First-principles data

| compound | system | method | remark | result |
|---|---|---|---|---|
| alpha-Al2O3 | N-Cu pair (N_O–Cu_i), charge +3, spin 3/2, about C1 symmetry, nucleus: O with 4 Al at 1.90 to 2.13 Å and 1 Cu at 1.92 Å, 2.74 Å from the atom with the most spin, mean of 2 alike | PBEsol on HSE06 geometries | - | ¹⁷O isotropic hyperfine coupling constant -11.1 MHz; electron–nuclear dipolar coupling constant T for ¹⁷O (A∥ = A_iso + 2T) -9.33 MHz; spin density integrated over the atom's Voronoi cell 0.160 electrons |
| monoclinic HfO2 | S-S pair (S_O–S_O), charge +1, spin 1/2, on the O site with 3 Hf at a mean 2.08 Å and the O site with 3 Hf at a mean 2.08 Å, about C1 symmetry, nucleus: O with 4 Hf at 2.17 to 2.24 Å, 2.78 Å from the atom with the most spin | r2SCAN on HSE06 geometries | this charge is never the stable one; in a test radical the isotropic part was over 25% off the all-electron value | ¹⁷O isotropic hyperfine coupling constant -20.4 MHz; electron–nuclear dipolar coupling constant T for ¹⁷O (A∥ = A_iso + 2T) -5.52 MHz |